Formula	System	Functional	Result
pre-abstraction complex for In(CH3)3 + OH → In(CH2)(CH3)2 + H2O (gas phase)	doublet	ωB97X-D3(BJ)	entropy change from the isolated reactants at 298 K and 1 bar -116.6 J/(mol K); In···O separation in the additional bonding contact between the reactants 2.02 Å; MBO(In–O) for the additional bond between reactants 1 and 2 0.95; sum of Hirshfeld charges on the atoms of the first reactant 0.35 e; Nα − Nβ on the first reactant fragment 0.98
reactant complex of the gas-phase reaction Hf(CH3O)3Cp + HOSiH2OSiH2OH → Hf(OSiH2OSiH2OH)(CH3O)2Cp + CH3OH	singlet; second reactant: a molecular model of a pair of neighbouring silanols; surface modeled: silica	ωB97X-D3(BJ)	entropy change from the isolated reactants at 298 K and 1 bar -225.0 J/(mol K); O···Si separation in the additional bonding contact between the reactants 1.89 Å; MBO(O–Si) for the additional bond between reactants 1 and 2 0.53; sum of Hirshfeld charges on the atoms of the first reactant 0.11 e
pre-reaction complex of the gas-phase protolysis SnCl4 + CH3OH → Sn(CH3O)Cl3 + HCl	singlet	ωB97X-D3(BJ)	entropy change from the isolated reactants at 298 K and 1 bar -137.3 J/(mol K); sum of Hirshfeld charges on the atoms of the first reactant -0.18 e
the reactant complex of the gas-phase ligand exchange AlH(CH3)2 + Al(C2H5)3 → AlH(C2H5)(CH3) + Al(C2H5)2(CH3)	singlet	ωB97X-D3(BJ)	entropy change from the isolated reactants at 298 K and 1 bar -193.7 J/(mol K); interatomic distance of the additional Al···Al contact between the reactants 2.57 Å; Mayer BO of the additional intermolecular Al-Al bond between the reactants 0.23; H···Al separation in the additional bonding contact between the reactants 1.73 Å; MBO(H–Al) for the additional bond between reactants 1 and 2 0.46; sum of Hirshfeld charges on the atoms of the first reactant -0.05 e